Calculated properties

Formula & Symmetry & System & Method & Remark & Result \\
\hline
Ga$_{2}$AsBi & P$\bar{4}$m2, no. 115 & -2.25% equibiaxial strain in (110) & PBE+D3(BJ) & - & lowest zone-center optical phonon frequency (negative if imaginary) 34.46 cm-1 \\
LiCu$_{2}$Lu & Fm$\bar{3}$m, no. 225 & - & r²SCAN & doubtful: it includes the strain energy of another functional's geometry & formation energy from the elements -0.05 eV atom⁻¹ \\
MgHgBa$_{2}$O$_{4}$ & P4/mmm, no. 123 & - & PET-OMat-S (machine-learned potential) & - & elastic stiffness coefficient c$_{44}$ 8.41 GPa \\
Pb$_{2}$SSe & - & 2D form, under an in-plane biaxial strain of +0.5% & PBEsol & doubtful & conduction band minimum below the vacuum level 3.12 eV \\